Calculated properties

formula; case; method; remark; result
amorphous InGaZnO4 quenched at 270 K/ps; "O atom (bonded to 3 In and 1 Ga; 2.95 Å from the defect) at an O vacancy (charge 0; the missing O was bonded to 1 In, 1 Ga and 1 Zn; nearest metals Zn at 1.3 Å, Ga at 2.0 Å, In at 2.4 Å, Ga at 3.2 Å and Ga at 3.5 Å)"; DFT-r2SCAN; "not checked against measurements; a learned potential made the glass; with the core hole its sign may differ"; "O 1s binding energy shift without final-state effects, relative to the O average in the defect-free film 0.26 eV; O 1s BE shift (initial state only, same atom, defective minus pristine) 0.05 eV"
amorphous In-Ga-O with In:Ga = 3:1; "O atom (bonded to 2 In and 1 Ga; 3.42 Å from the defect) (the higher in shift of 2 such) at interstitial H (charge +1; as a hydroxyl; nearest metals In at 2.5 Å, In at 2.7 Å, In at 2.7 Å, Ga at 2.8 Å and Ga at 2.9 Å)"; DFT-r2SCAN; "not checked against measurements; a learned potential made the glass; includes a lasting rearrangement of the glass; without the cell's charged background, about 0.2 eV higher per unit of positive charge; with the core hole its sign may differ"; "O 1s binding energy shift without final-state effects, relative to the O average in the defect-free film 0.14 eV; O 1s BE shift (initial state only, same atom, defective minus pristine) -0.12 eV"
amorphous mixed oxide of indium, gallium and zinc in the atomic proportions 1:3:2; O atom (neighbours Ga at 1.92 Å (which has 4 O), Ga at 1.99 Å (4 O), Ga at 2.07 Å (5 O), Zn at 2.16 Å (4 O)), quenched structure 5, no defects; DFT-r2SCAN; "not checked against measurements; a learned potential made the glass"; O 1s binding energy shift without final-state effects, relative to the O average in the defect-free film 0.73 eV
amorphous mixed oxide of indium, gallium and zinc in the atomic proportions 3:1:1; "O atom (bonded to 1 In and 2 Zn; 3.03 Å from the defect) at interstitial H (charge -1; as a hydroxyl; nearest metals In at 2.6 Å, In at 2.6 Å, In at 3.2 Å, Ga at 3.3 Å and Zn at 3.7 Å)"; DFT-r2SCAN; "not checked against measurements; a learned potential made the glass; metals trap two of the electrons, and in HSE06 such forms are almost never as stable as charge +1; without the cell's charged background, about 0.2 eV higher per unit of positive charge; with the core hole its sign may differ"; "O 1s binding energy shift without final-state effects, relative to the O average in the defect-free film -0.53 eV; O 1s BE shift (initial state only, same atom, defective minus pristine) 0.05 eV"